{"formula": "Na2MoCl4F2", "sg": "C2/m, monoclinic", "xc": "DFT (LDA)", "remark": "doubtful: it includes the strain energy of another functional's geometry", "energy of mixing from Na2MoF6 and Na2MoCl6 in the P-31m structure [meV/atom]": -2.842}